Computed values

Crystal & Space group & Case & Theory & Remark & Result \\
\hline
ruthenium aluminide (RuAl) & Pm3̄m & uniaxial tension along [111] superimposed on a constant hydrostatic pressure of 4 GPa, other stress components relaxed, stress and strain relative to the hydrostatic state & r2SCAN meta-GGA & run without spin, though a magnetic state lies lower at the highest stress; past the first instability in r2SCAN & minimum eigenvalue of the acoustic tensor at 15% tensile strain 27.6 GPa \\
cobalt disilicide (CoSi₂) & Fm3̄m & fluorite lattice, stretched by the same strain in all directions in the (100) plane, thickness free to change & r2SCAN meta-GGA & - & ρv² of the softest acoustic branch as q → 0 (ε_biaxial = 12%) 14.1 GPa \\
gallium(III) oxide (Ga₂O₃) & C2/m & β-Ga2O3 structure, b < c < a, β = 104°, uniaxial compression along [010], all other stress components relaxed & r2SCAN meta-GGA & past the first instability in r2SCAN & stiffness of the softest long-wavelength acoustic mode at 12% compressive strain -6.7 GPa; stiffness of the softest long-wavelength acoustic mode at 20% compressive strain -81.1 GPa; stiffness of the softest long-wavelength acoustic mode at 30% compressive strain -239.4 GPa \\
aluminum nitride (AlN) & P6₃mc & wurtzite phase, under uniaxial compressive stress in the [21̄1̄0] direction & r2SCAN meta-GGA & - & stiffness of the softest long-wavelength acoustic mode at 12% compressive strain 23.0 GPa; stiffness of the softest long-wavelength acoustic mode at 14% compressive strain -1.9 GPa \\
WSi2 & I4/mmm & C11b structure, under a constant hydrostatic tension of 2 GPa, in tension along [100], other stresses relaxed, stress and strain counted from the hydrostatic state & r2SCAN meta-GGA & past the first instability in r2SCAN & minimum eigenvalue of the acoustic tensor at 15% tensile strain 27.0 GPa \\
titanium mononitride (TiN) & Fm3̄m & under negative hydrostatic pressure & r2SCAN meta-GGA & run without spin, though a magnetic state lies lower at the highest stress & smallest elastic wave modulus under an average linear strain of 4% 125.7 GPa \\
aluminum oxide (Al₂O₃) & R3̄c & corundum lattice, sheared along [01̄11] on the (011̄2) plane, remaining stresses kept at zero & r2SCAN meta-GGA & - & minimum eigenvalue of the acoustic tensor at 17.5% shear strain 38.0 GPa \\
TaN & P-6m2 & WC-type structure, in compression along [10-10], other stresses relaxed & r2SCAN meta-GGA & - & stiffness of the softest long-wavelength acoustic mode at 16% compressive strain 45.2 GPa \\